First-principles data

Calculations on F on O's site in amorphous Ga-Zn oxide (Ga:Zn = 1:5) (at an O site originally bonded to Ga at 1.87 Å, Zn at 2.02 Å, Zn at 2.03 Å, Zn at 2.12 Å, Fermi level at the conduction band minimum, against ½F2 and ½O2) with DD-PBE0 (remark: a learned potential made the glass; not checked against measurements; one site in one model; includes a lasting rearrangement of the glass) yield an E_f (q = +1) of -0.50 eV.
Calculations on the aqueous equilibrium [Ce(C2HO4)(H2O)8]³⁺ ⇌ [Ce(C2O4)(H2O)6]²⁺ + 2 H2O + H⁺ (ligand, in any protonation state: oxalate) with PBE0-D3(BJ)/SMD//B3LYP-D4 with no outer waters and a literature proton hydration energy (remark: the same calculation in ωB97M-V/SMD missed its lab check; the method's mean absolute error on like measurements is 4.1 log units) yield an acid dissociation exponent at 25 °C of -12.6.
Calculations on the O atom (of those within 4 Å) whose 1s level changes most at an O vacancy (charge +2) in amorphous In-Ga-Zn oxide (In:Ga:Zn = 3:1:2) with r2SCAN (remark: such values missed their lab check; a learned potential made the glass; some sites aren't minima in HSE06; some sites include a lasting rearrangement of the glass) yield an unsigned ¹⁷O QCC (C_Q), avg. of 29 sites of 3.49 MHz, a minimum magnitude of the ¹⁷O quadrupolar coupling constant C_Q over 29 sites of 1.07 MHz, a 29-site maximum of the magnitude of C_Q = eQV_zz/h for O-17 of 6.18 MHz, a standard deviation (1σ) of the magnitude of the ¹⁷O quadrupolar coupling constant C_Q over 29 sites of 1.23 MHz, a ¹⁷O NQCC magnitude abs(C_Q), averaged over the 6 sites where it is bonded to 2 In, 1 Ga and 1 Zn of 3.27 MHz and a mean absolute nuclear quadrupole coupling constant C_Q of oxygen-17 across the 5 sites bonded to 2 indium and 2 zinc neighbours of 2.35 MHz.
With r2SCAN, we obtain for a substrate-free layer, 1.12 nm thick, parallel to the (110) plane of HfN (hafnium nitride) (Fm-3m, no. 225) (7-layer slab at 300 K, current in the [1-10] direction) (remark: not checked against measurements; magnetic here, unlike the bulk, perhaps spuriously) a width-normalised ballistic conductance for a chemical potential shift of -0.2 eV of 11.5 G₀/nm, a width-normalised ballistic conductance for a chemical potential shift of -0.1 eV of 11.8 G₀/nm, a width-normalised ballistic conductance for a chemical potential shift of +0.1 eV of 11.1 G₀/nm and a width-normalised ballistic conductance for a chemical potential shift of +0.2 eV of 11.1 G₀/nm.
With DD-RSH-CAM, we obtain for interstitial Ni in GaAlSb2 (P-4m2) (an ordered alloy) (remark: a lower state may be missing; spin-orbit coupling matters here, and is left out; a less sure level; may be too deep; less sure for a partly filled d or f shell; this method missed its lab check) a trap level Et − Ev (+1/0) of 1.11 eV and a trap depth Ec − Et (+1/0) of 0.05 eV.
With r2SCAN, we obtain for the phosphorus–silicon complex (P_{Si}–Si_{Hf}) in HfSiO4 (hafnium silicate) (I41/amd, no. 141) (defect charge of +1) (remark: such values missed their lab check) an O 1s binding energy shift from the defect-free crystal in the initial-state approximation, for one atom 3.4 Å from the defect centre (lower value of 2 site types at this distance) of 0.87 eV and an O 1s BE(defective) − BE(pristine), initial state only, single atom, higher-valued of 2 kinds of site at 3.4 Å from the defect centre of 1.21 eV.
Calculations on acetylacetone (enol) adsorbed on bare anatase TiO2(001) (intact molecule, surface coverage 0.78 nm^-2) with r2SCAN+rVV10 (remark: the real surface's reconstruction is left out; the surface is metastable, as it has a lower form; at best metastable, as a reacted form is lower in r2SCAN+rVV10; a bond of the surface opens) yield a surface distortion energy of 1.58 eV, an adsorbate contribution to the deformation energy of 2.28 eV, an adsorbate-slab interaction energy, excluding deformation energies of -6.22 eV and a nonlocal dispersion component of E_ads of -0.42 eV.
With r2SCAN, we obtain for Si3Ge (P-4m2) with N on 2.08% of the Ge sites (2.5×10²⁰ cm⁻³) (ordered alloy, periodic array of neutral dopants, at the undoped r2SCAN lattice, site symmetry m, no spin-orbit coupling) (remark: not checked against measurements; another form is close in energy, and other methods may prefer it; one dopant per cell can't show mixed charge states) a number of itinerant carriers in the host bands per dopant of 0.00.
With PBEsol, we obtain for a substitutional magnesium impurity at the hafnium site in baddeleyite-type hafnium oxide (charge state +1, 1 unpaired electron) a nearest-neighbor Mg–O distance of 2.03 Å, a distance from Mg to each of its 2nd to 3rd closest O neighbors of 2.04 Å, a d(Mg–O) for the 4th nearest O atom of 2.07 Å, a d(Mg–O) for the 5th nearest O atom of 2.15 Å, a d(Mg–O) for the 6th nearest O atom of 2.22 Å and a d(Mg–O) for the 7th nearest O atom of 2.41 Å.
With r2SCAN, we obtain for an O atom (bonded to 3 In; 2.44 Å from the defect) at an O vacancy holding one H (charge -1; as H on metal; the missing O was bonded to 4 In; nearest metals In at 1.8 Å, In at 1.9 Å, In at 2.1 Å, In at 2.8 Å and Ga at 3.7 Å) in non-crystalline In–Ga–Zn oxide with [In]:[Ga]:[Zn] = 5:1:3 (remark: such values missed their lab check; a learned potential made the glass; it may ionize in a larger cell; metals trap two of the electrons, and in HSE06 such forms are almost never as stable as charge +1) a ¹⁷O C_Q of 5.10 MHz and an electric field gradient asymmetry parameter of 0.10.
Calculations on an O atom (in C2H6GaO3; bonded to 2 O; accepting an H bond from O) of the adsorbed product of the step O-GaMe2* + O3 → O-GaMe(OOOMe)* (earlier: GaMe3 binds at O-H and loses Me as CH4) on hydroxylated β-Ga2O3(010), with 5.8 terminal OH and 5.8 bridging OH per nm² (coverage 0.73 per nm²) with r2SCAN+rVV10 (remark: the product may have lower forms) yield a shortest O–O bond of 1.41 Å, an upper end of the O–O bond-length range of 1.47 Å, a H···A distance as acceptor A in O–H···A of 2.09 Å and a vertical offset Δz from the highest non-H atom of the pre-adsorption surface of 0.5 Å.
With rev-vdW-DF2//r2SCAN+rVV10, we obtain for the etch step Cl2(g) → Cl (held as an anion, near the surface but with no covalent bond to it) + Cl (on the site's own Si and its neighbour Si), with the surface's Si-Si (the named bond) parted (the first reaction of Cl2 near the Si-Si dimer bond of (*Si)2(*SiCl)SiCl; biaxially strained by -2%) on Si(100)(2×1) with two Cl atoms per dimer (one on each Si) (1.14 nm² slab model) (remark: r2SCAN+rVV10 missed its lab check on barriers; another bond may react more easily) an intrinsic activation barrier (referenced to the adsorbed reactants) of 0.60 eV, an ETS (relative to separated reactants) of 0.42 eV, a reverse activation energy of 0.48 eV and an Ea,overall (largest value of later-state energy minus earlier-state energy) of 0.60 eV.